Calculated properties

Crystal & Symmetry & Theory & Result & experimental value \\
\hline
Be3LaYAs4 & P-6m2 & PBEsol & ρ$_{calc}$ 4.567 g/cc; mean nearest-neighbour distance 2.349 Å; unit-cell edge length a 7.562 Å; cell parameter along the c axis 4.071 Å; mean nearest-neighbour (NN) distance of lanthanum for a coordination number of 6 3.032 Å; mean nearest-neighbour (NN) distance of yttrium for a coordination number of 6 2.938 Å & - \\
Hf6TaWC8 & I4/mmm & PBEsol & ρ$_{calc}$ 13.54 g/cc; mean nearest-neighbour distance 2.234 Å; unit-cell edge length a 4.551 Å; cell parameter along the c axis 18.13 Å; mean nearest-neighbour (NN) distance of tantalum for a coordination number of 6 2.249 Å; mean nearest-neighbour (NN) distance of tungsten for a coordination number of 6 2.250 Å & - \\
orthorhombic sodium fluoborate & - & r²SCAN & ρ$_{calc}$ 2.662 g/cc; mean nearest-neighbour distance 1.549 Å; shortest nearest-neighbor distance 1.405 Å & density = 2.47 g/cm³ (orthorhombic, 293 K) \\
ordered SrZr$_{0.5}$Ti$_{0.5}$O$_3$ & Fm$\bar{3}$m, #225 & PBEsol & ρ$_{calc}$ 5.275 g/cc; mean nearest-neighbour distance 2.137 Å; unit-cell edge length a 8.024 Å; mean nearest-neighbour (NN) distance of titanium for a coordination number of 6 1.947 Å; mean nearest-neighbour (NN) distance of zirconium for a coordination number of 6 2.065 Å & - \\
InGa2AlAs3N & Cm & r²SCAN & ρ$_{calc}$ 5.227 g/cc; mean nearest-neighbour distance 2.213 Å; unit-cell edge length a 14.18 Å; b-axis lattice constant 3.911 Å; cell parameter along the c axis 6.709 Å; ∠(a, c) of the conventional cell 117.3 deg & - \\
In$_4$N$_3$Sb & Pmm2, #25 & PBE & ρ$_{calc}$ 6.600 g/cc; mean nearest-neighbour distance 2.284 Å; unit-cell edge length a 3.569 Å; b-axis lattice constant 8.065 Å; cell parameter along the c axis 5.447 Å; mean nearest-neighbour (NN) distance of nitrogen for a coordination number of 4 2.222 Å & - \\
Ta$_2$NbVN$_4$ & Amm2, #38 & r²SCAN & ρ$_{calc}$ 11.29 g/cc; mean nearest-neighbour distance 2.171 Å; unit-cell edge length a 2.909 Å; b-axis lattice constant 5.655 Å; cell parameter along the c axis 10.04 Å; mean nearest-neighbour (NN) distance of niobium for a coordination number of 6 2.210 Å & - \\
PtIr$_2$Au$_3$ & P4mm, #99 & LDA & ρ$_{calc}$ 20.95 g/cc; mean nearest-neighbour distance 2.715 Å; unit-cell edge length a 2.766 Å; cell parameter along the c axis 12.13 Å; mean nearest-neighbour (NN) distance of iridium for a coordination number of 12 2.729 Å & - \\